Formula, System, Theory, Remark, Total electron-impact ionization cross section at 8 eV [Å²], Total electron-impact ionization cross section at 10 eV [Å²], Total electron-impact ionization cross section at 12 eV [Å²], Total electron-impact ionization cross section at 15 eV [Å²], Total electron-impact ionization cross section at 20 eV [Å²], Total electron-impact ionization cross section at 30 eV [Å²]
gaseous BiPh2, name: diphenylbismuth, binary-encounter-Bethe (BEB) theory on G0W0 levels//ωB97X-D3(BJ), not checked against measurements, 0.206, 1.37, 3.77, 8.02, 15.4, 25.5